Crystal, Space group, Case, Theory, Remark, Result
Ru3PtNi3Ge4, "P3m1, #156", -, RPBE, doubtful: it includes the strain energy of another functional's geometry, energy of formation -0.03 eV/atom
CaAl2ZrO6, R32, -, SevenNet-l3i5 (machine-learned potential), -, volume 10.1 Å³/atom
Li4AgInSn2, "R-3m, #166", uniaxial strain ∥ [11-20]: +1.5%, PET-OMat-S (machine-learned potential), -, volume 18.7 Å³/atom
ordered SnS0.5Se0.5, "Pmn21, #31", -, GW (G0W0@PBE), -, calculated band gap 0.85 eV
Rb3GaP2, "C2/c, #15", -, GGA-PBE, -, calculated band gap 1.10 eV
monoclinic CoSb2, "P21/c, #14", uniaxial strain ∥ [100]: -1.2%, LDA, -, density of states within about 0.4 eV of the Fermi level 0.268 states/eV per atom
MgZn2O3, "P3m1, #156", P3m1 atomic arrangement with 33% mixed pairs, LDA, -, energy of formation -2.01 eV/atom
TiNb7N8, "P2/m, #10", -, PET-OMat-S (machine-learned potential), -, energy of formation -1.03 eV/atom
SnGe, R-3m, -, LDA (VWN), -, density of states within about 0.2 eV of the Fermi level 0.201 states/eV per atom; mean Fermi velocity 5.380 10⁵ m/s
Al2S3, "R-3c, #167", "+3% (0001) biaxial strain, out-of-plane dimension fixed", PET-MAD-S 1.6 (machine-learned potential), without LO-TO splitting, top optical phonon 394 cm-1
La2NiSiS6, "P4/mmm, #123", -, PW91, -, density of states within about 0.2 eV of the Fermi level 0.302 states/eV per atom
AlZrCN, "P4/mmm, #123", -, GGA-PBEsol, -, lattice constant a 3.124 Å; lattice constant c 4.527 Å; density 5.421 g/cm³; mean distance to the nearest neighbour 2.209 Å; shortest distance from Al to its first shell of neighbours 2.209 Å; longest distance from Al to its first shell of neighbours 2.264 Å
Al6PN5, "P31m, #157", -, GGA-PBEsol, doubtful, hole mass (harmonic mean over directions) 0.787 m_e
VNiP, Pnma, -, GGA-PBE, -, net moment 0.00 μB/atom
AlGa2P3, Imm2, at 8 GPa, GGA-PBEsol, -, volume 18.7 Å³/atom
Ba2PbZr3O9, "P4/mmm, #123", -, GGA-PBE, doubtful, energy of formation -3.01 eV/atom